Computed values

[optB88-vdW//rev-vdW-DF2] CH₂C(O)CHNCH₂O(ads) → CH₂C(O)CHNCHO(ads) + H(ads) on the Cu(111) surface (remark: the same calculation in rev-vdW-DF2 missed its lab check): activation energy from the adsorbed reactant = 1.07 eV
[r²SCAN+rVV10] amorphous SiO₂ film surface with an areal OH density of 4.1/nm², bis(ethylcyclopentadienyl)ruthenium adsorbed on a full inhibitor layer of CF3COOH (bound by CF3COOH + OH* → C2O2F3* + H2O; 3.4 per nm²), simulation cell cross-section 1.45 nm² (remark: not checked against measurements; crowded by its periodic images; one patch of a glass that a learned potential made; the slab has a lower form): molecular adsorption energy (negative if bound) = -0.72 eV
[B3LYP-D4/C-PCM] seventh transition state in the aqueous cleavage of the Si-N bond of Si(CH3)(NH2)2-NHSiH3 (a cluster model of SiCN) by HF, 3 further explicit waters, etchant at 1 mol/L, associative path; at this point: Si-N breaks: Si-N bond distance (bond to the leaving group) = 2.385 Å, absolute value of the imaginary frequency = 74 cm⁻¹
[r²SCAN on r²SCAN+rVV10 geometries] bare amorphous InGaZnO4, C atom (bonded to 3 H and C; C-C 1.53 Å; 0.3 Å below the adsorbate-free surface's top heavy atom) of intact adsorbed GaEt3, coverage 0.86 per nm² (remark: one small patch, and a learned potential made the glass; partly dissociated, with a bond stretched by over 18%; at best metastable, as a reacted form is lower): Bader atomic charge q(C) in the electronic ground state = -0.04 e, atoms-in-molecules (AIM) charge on C with the core vacancy present and its charge counted = -1.12 e, increase in the adsorbate's Bader electron population with the core hole (an overestimate of the charge transfer) = 0.11